Simulation summary

crystal & space group & theory & remark & result \\
\hline
Ga1 Li1 O4 Si1 & R3 & r2SCAN & - & in-plane (ab) electron effective mass 0.50 mₑ; electron effective mass m$_e$* along the c direction 0.49 mₑ \\
Ga1 Sn1 Sr1 & P$\bar{6}$m2 & r2SCAN & - & number of electrons in occupied 5p states per Sn atom 3.2; normalized first moment of the occupied Sn 5p projected density of states about E$_F$ -3.00 eV \\
C15H10ClNO2 & P-1 & r²SCAN+rVV10 & - & V/N 10.2 A^3/atom \\
Ca4 Ce3 N8 Np1 & R$\bar{3}$m & r2SCAN & - & electron effective mass 14.00 mₑ \\
Au1 Bi2 Ca1 & P4/nmm & r²SCAN+rVV10 & - & absorption cross section per unit volume of a small sphere in water from 400 to 700 nm 18 μm²/μm³; absorption cross section per unit volume of a small sphere in water from 700 to 1350 nm 4.9 μm²/μm³ \\
CrMn2Fe5 & I4/mmm & r2SCAN & - & magnetic moment 2.02 Bohr magnetons per atom \\
Cu1 Mg2 Pt3 & Cmmm & r2SCAN & - & absorption cross section per unit volume of a small sphere in water from 400 to 700 nm 19 μm²/μm³; absorption cross section per unit volume of a small sphere in water from 700 to 1350 nm 5.2 μm²/μm³ \\
Pm6ZnSi2S14 & P3 & HSE06 & 4f levels left out & calculated electronic band gap 2.79 eV \\
Tl2MnZr2S6 & C2/m & r²SCAN+rVV10 & - & V/N 24.4 A^3/atom \\
Cr1 Zn12 & I4/mmm & r2SCAN & - & principal EFG component V$_{zz}$ at the Cr site 0.35 ×10²¹ V/m²; EFG asymmetry parameter η at the Cr site 0.00; magnitude of C$_Q$(Cr) 1.26 MHz; highest pure quadrupole resonance frequency of chromium 0.632 MHz \\
Cr1 Mo1 S2 Se2 & P$\bar{6}$m2 & HSE06 & - & calculated electronic band gap 0.23 eV \\
La1 Rh6 Sn4 & P$\bar{6}$m2 & r2SCAN & - & absorption cross section per unit volume of a small sphere in water from 400 to 700 nm 16 μm²/μm³; absorption cross section per unit volume of a small sphere in water from 700 to 1350 nm 4.6 μm²/μm³ \\
C15H12N4O & P-1 & r²SCAN+rVV10 & - & electron effective mass m$_e$* along the a direction 5.1 mₑ; effective mass of electrons at an angle of 10° to the crystallographic b axis 36 mₑ \\
Au2 V1 & Immm & r2SCAN & - & average volume of vanadium atoms by Bader partitioning 10.6 Å^3; average volume of gold atoms by Bader partitioning 19.7 Å^3 \\
Ge1 Y1 & Pnma & r2SCAN & - & ρλ figure of merit along the worst transport axis 51.1 ×10⁻¹⁶ Ω m² \\
B2 F8 Pb1 & C2/m & r2SCAN & - & V/N 11.7 A^3/atom \\
Sc4Nb2C3Bi3 & C2/c & r2SCAN & - & ΔH$_f$ -0.64 eV per atom \\
Cu1 In3 Ir2 Mg3 & P$\bar{6}$2m & r2SCAN & - & ρλ figure of merit along the worst transport axis 14.5 ×10⁻¹⁶ Ω m² \\
Mn1 V3 & R$\bar{3}$m & r2SCAN & - & Néel temperature 958 K; mean-field critical temperature 1530 K; θ$_{CW}$ -2640 K; magnon energy bandwidth 625 meV; speed of the fastest magnons 170 km s⁻¹; min. magnon speed 93 km s⁻¹ \\
In2 K2 Mn1 O6 & C2/m & r²SCAN+U & - & ΔE to next VB (same spin) 0.02 eV \\
La1 Mg5 & P6/mmm & r2SCAN & - & ΔH$_f$ -0.08 eV per atom \\
Cr5 Mn3 O16 & Cm & r²SCAN+U & - & ΔH$_f$ -1.88 eV per atom \\
Ag1 F6 Sr1 Y1 & P$\bar{3}$1c & r²SCAN shifted to the HSE06 gap & - & direct absorption edge (α = 1 μm⁻¹) 6.79 eV; calculated E$_{onset}$ − E$_g$ 1.60 eV; direct absorption edge (α = 10 μm⁻¹) 8.17 eV; α$_{direct}$ at λ = 589 nm 0.00 per μm; maximum theoretical PV efficiency for a 0.5-micrometer-thick absorber (direct absorption only) 0.0 % \\
Ni2 Zn1 & P2/m & r2SCAN & - & ρλ figure of merit along the worst transport axis 10.8 ×10⁻¹⁶ Ω m²; current spin polarisation P 35 % \\